First-principles data

The band of the C-O stretch of O bonded to C and Hf (mixed with the Hf-O stretch of O bonded to C and Hf; one mode per cell) at the reacting site after the step O-HfCl3* + tBuOH → O-HfCl2(OtBu)* + HCl (earlier: HfCl4 binds at O-H and loses Cl as HCl) on hydroxylated α-cristobalite SiO2(101) (single silanols, 4.9 OH/nm²) (cell area 1.6 nm²) was studied in DFT (PBEsol) (remark: such values missed their lab check in r2SCAN+rVV10; the product may have lower forms), where its harmonic wavenumber equals 933 cm-1.